First-principles data

- Sr2AgZn (space group Pm): DFT-PBEsol volume 30.2 A^3/atom
- Mo2SSeTe2, Bi substituting for Se in a sheet, 1 in 6: r2SCAN+D3(BJ)-ATM (remark: doubtful: it includes the strain energy of another functional's geometry) substitution energy E_sub 2.26 eV
- La2Pt3InGe4 (space group P-4m2): hybrid DFT (HSE06) average DOS within approximately ±0.4 eV of the Fermi level 0.275 states/eV per atom
- Sc2CuSe4 (space group I41/amd): DFT (LDA) average DOS within approximately ±0.4 eV of the Fermi level 0.469 states/eV per atom
- Fe12B5Si (space group Immm), neutral V_{Fe} center (14-fold site), periodic cell with 36 atoms: DFT (r2SCAN) (remark: doubtful: the cells may differ in a second way, such as a distortion that only some of them made, so their differences needn't come from the stated change) average DOS within approximately ±0.4 eV of the Fermi level 0.539 states/eV per atom, degree of spin polarisation around EF -36.19 %, total spin magnetic moment of the cell 52.57 μB, largest atomic spin magnetic moment 2.817 μB
- TiTaAlC (space group P-6m2), neutral Ne interstitial, 32-atom cell, from the pure elements: SG4 (remark: doubtful: it includes the strain energy of another functional's geometry) energy of formation 5.32 eV
- KNa2P (space group Fm-3m), (110) surface, 5.1 Å film: LAK ionization potential (IP) 2.39 eV
- YAuCuSi2 (space group I-4m2), (100)-oriented surface, 10.1 Å slab: hybrid DFT (HSE06) calculated VBM–CBM gap 0.00 eV
- R-Nb2O5, (010)-oriented surface, 3.8 Å slab: r2SCAN+D3(BJ) ionization potential (IP) 7.01 eV; vs experimental value: Nb2O5 (phase not stated): ionisation energy 7.79 eV
- BaSrTe2 (space group R3m), (11-20)-oriented surface, 9.4 Å slab: DFT-PBEsol calculated VBM–CBM gap 1.79 eV
- W3Ga (space group Pm-3n), Al_{Ga} center, 1-in-8 replacement: DFT (r2SCAN) substitution energy E_sub -0.56 eV
- LaPdAg2In4 (space group R-3m): TM average DOS within approximately ±0.4 eV of the Fermi level 0.422 states/eV per atom
- Mg2YCu2Ge2 (space group R-3m), In_{Ge} center, 1-in-8 replacement: DFT (LDA) average DOS within approximately ±0.4 eV of the Fermi level 0.245 states/eV per atom
- CoPS (space group Pmn21), (010)-oriented surface, 17.5 Å slab: DFT (r2SCAN) ⟨dNN⟩ 2.168 Å, slab thickness between the outermost nuclei 17.27 Å, smallest interatomic separation 2.096 Å
- Ta4Ir5Zn (space group P4/mmm), (101) surface, 11.4 Å film: DFT-PBEsol average DOS within approximately ±0.2 eV of the Fermi level 0.776 states/eV per atom
- NbV3Mo2Si4 (space group Amm2): hybrid DFT (HSE06) heat of formation -0.53 eV per atom
- Y3PdAl5 (space group P-62m), (10-10) surface, 6.0 Å film: DFT-PBEsol vacuum work function 3.27 eV
- Hf2NiSi2 (space group C2/m), (010)-oriented surface, 3.8 Å slab: DFT (r2SCAN) average DOS within approximately ±0.2 eV of the Fermi level 0.630 states/eV per atom
- RuFeTe4 (space group P2/m), Bi substituting for Te (3-fold site), 1 in 16: MACE-MPA-0 (machine-learned potential) substitution energy E_sub 0.60 eV
- Au2In6Sn (space group P-3m1), (10-10)-oriented surface, 4.0 Å slab: DFT-PBEsol γ_surf 0.70 J/m^2
- Ta2Co (space group I4/mcm), Na_{Ta} center, 1-in-16 replacement: DFT-PBEsol average DOS within approximately ±0.4 eV of the Fermi level 0.964 states/eV per atom
- Y3Sc2InN6 (space group Cm), Ti substituting for Y (site 2 of 3), 1 in 6: PET-OMat-S+D3(BJ) (machine-learned potential) substitution energy E_sub 0.59 eV
- Ti5Ru4Zn (space group P4/mmm): DFT-PBEsol compression modulus 203 GPa
- La2Pd4Ge3As (space group P4mm): DFT (r2SCAN) average DOS within approximately ±0.4 eV of the Fermi level 0.479 states/eV per atom